r²SCAN run on Rh [Fm-3m, cubic], in uniaxial strain normal to (110), lateral lattice held (remark: not checked against measurements; run without spin, though a magnetic state lies lower at the highest stress; in r2SCAN an instability sets in before the peak) finished: ideal strength with lateral strains fixed at zero (first peak in true stress) = 36.0 GPa, engineering tensile strain at peak stress = 45 %, ideal strength normalized by the longitudinal modulus = 0.069